clean α-Al₂O₃(0001) surface, surface Al atom (bonded to 3 O, and to O of the adsorbate; 0.3 Å above the adsorbate-free surface's top heavy atom) beside intact adsorbed H2O, 0.73 nm⁻² coverage; HSE06 ΔSCF on r2SCAN+rVV10 geometries; Al 2p3/2 CLS relative to the substrate component: 0.16 eV
bare (110) face of RuAl, surface Al atom (bonded to 6 Ru and 2 Al, and to O of the adsorbate; 0.2 Å above the adsorbate-free surface's top heavy atom) beside reacted AlMe2(OiPr) (split into C4H10AlO (on Al and Ru) and CH3 (on Ru)), 1.00 nm⁻² coverage; PBEsol ΔSCF on r2SCAN+rVV10 geometries (remark: its lab check passed, but had no case like this; other products may be lower); Al 2p3/2 CLS relative to the substrate component: 0.69 eV
bare (100) face of MgO, Al atom (bonded to 2 C and Cl, and to O of the surface) of intact adsorbed AlMe2Cl, 0.71 nm⁻² coverage; HSE06 ΔSCF on r2SCAN+rVV10 geometries (remark: not checked against measurements); Al 2p3/2 core-electron binding energy shift (ΔCEBE) relative to Al attached to 2 C and Cl in an isolated (CH3)2AlCl molecule: -2.94 eV
bare β-Si3N4(0001), Al atom (bonded to 2 C and Cl, and to N of the surface) of intact adsorbed AlMe2Cl, coverage 0.67 per nm²; HSE06 ΔSCF on r2SCAN+rVV10 geometries (remark: not checked against measurements; the surface is metastable, as it has a lower form; at best metastable, as a reacted form is lower); Al 2p3/2 core-electron binding energy shift (ΔCEBE) relative to Al attached to 2 C and Cl in an isolated (CH3)2AlCl molecule: 0.60 eV
bare NiAl(110), surface Al atom (bonded to 6 Ni and 3 Al, and to C of the adsorbate; 0.1 Å below the adsorbate-free surface's top heavy atom) beside reacted hexafluorobutadiene (split into 2 × F (on Al) and C4F4 (on Al and Ni)), coverage 1.08 per nm²; PBEsol ΔSCF on r2SCAN+rVV10 geometries (remark: its lab check passed, but had no case like this; other products may be lower); Al 2p3/2 CLS relative to the substrate component: 0.25 eV
bare (10-10) face of AlN, surface Al atom (bonded to 3 N, and to S of the adsorbate; 0.1 Å above the adsorbate-free surface's top heavy atom) beside reacted H2S (split into SH (on Al) and H (on N)), 1.08 nm⁻² coverage; PBEsol ΔSCF on r2SCAN+rVV10 geometries (remark: its lab check passed, but had no case like this; other products may be lower); Al 2p3/2 CLS relative to the substrate component: 0.49 eV
gaseous chlorodimethylaluminium (AlMe2Cl), Al atom (bonded to 2 C and Cl), free molecule; RPBE ΔSCF on r2SCAN+rVV10 geometries (remark: its lab check passed, but lacked some of these elements); Al 2p3/2 binding energy shift relative to Al bonded to 3 Cl in gas-phase AlCl₃: -2.05 eV
amorphous SiO₂ surface with OH at an areal density of 4.1 nm⁻², Al atom (bonded to 3 C, and to O of the surface) of intact adsorbed AlMe3, 0.69 nm⁻² coverage; HSE06 ΔSCF on r2SCAN+rVV10 geometries (remark: not checked against measurements; one small patch, and a learned potential made the glass; the surface is metastable, as it has a lower form; at best metastable, as a reacted form is lower); Al 2p3/2 BE shift from Al bound to 3 C in gas-phase TMA: -1.66 eV
gaseous chlorodiethylaluminium (AlEt2Cl), Al atom (bonded to 2 C and Cl), free molecule; RPBE ΔSCF on r2SCAN+rVV10 geometries (remark: its lab check passed, but lacked some of these elements); Al 2p3/2 binding energy shift relative to Al bonded to 3 Cl in gas-phase AlCl₃: -2.40 eV
(0001) surface of ruthenium with every fcc hollow occupied by one hydrogen atom, Al atom (in C4H10AlO; bonded to O and C, and to 2 Ru of the surface) of reacted AlMe2(OiPr) (split into C4H10AlO (on Ru) and CH4 (with H from the slab, with no bond to the surface)), 0.99 nm⁻² coverage; PBEsol ΔSCF on r2SCAN+rVV10 geometries (remark: not checked against measurements; other products may be lower); core-level Al 2p3/2 binding-energy shift (relative to Al bonded to O and 2 C in gaseous AlMe2(OiPr), after adding the adsorbate-free surface's work function): -1.83 eV
bare Cu(111) surface, Al atom (in C4H13AlN; bonded to 2 H and N, and to 3 Cu of the surface) of reacted AlH3(NEtMe2) (split into C4H13AlN (on Cu) and H (on Cu)), 1.14 nm⁻² coverage; RPBE ΔSCF on r2SCAN+rVV10 geometries (remark: not checked against measurements; other products may be lower); core-level Al 2p3/2 binding-energy shift (relative to Al bonded to 3 H and N in gaseous AlH3(NEtMe2), after adding the adsorbate-free surface's work function): -0.73 eV
Si₀.₅Ge₀.₅(100)-(2×1):H with one H per dimer atom, Al atom (in C4H10Al; bonded to 2 C, and to Ge of the surface) of reacted AlEt3 (split into C4H10Al (on Ge) and C2H5 (on Si)), 0.82 nm⁻² coverage; r2SCAN ΔSCF on r2SCAN+rVV10 geometries (remark: not checked against measurements; one random arrangement of the alloy; other products may be lower); XPS chemical shift of Al 2p3/2 relative to aluminum bonded to 3 C in gaseous triethylaluminum (TEA): -0.99 eV; initial-state part of the Al 2p3/2 shift (relative to Al bonded to 3 C in gaseous AlEt3): 1.07 eV; final-state (screening) part of the Al 2p3/2 shift (relative to Al bonded to 3 C in gaseous AlEt3): -2.06 eV